Sn₃SeS₅ (P3m1), (0001)-plane biaxial strain: -0.75%; rVV10; lowest optical phonon at the zone centre (negative if imaginary): 22.82 cm⁻¹
In₂Al₅As₄P₃ (R3m), (0001)-plane biaxial strain: +0.5%; DFT (r2SCAN); lowest optical phonon at the zone centre (negative if imaginary): 35.63 cm⁻¹; mean electronic relative permittivity: 8.527; long-wavelength refractive index (mean over directions): 2.920
Zr₈Ni₃Ge (P422); DFT (r2SCAN); lowest optical phonon at the zone centre (negative if imaginary): 68.90 cm⁻¹
Ba5Te3SSe (Cm), +5.4% shear strain between [001] and [010]; hybrid DFT (HSE06); lowest optical phonon at the zone centre (negative if imaginary): 43.02 cm⁻¹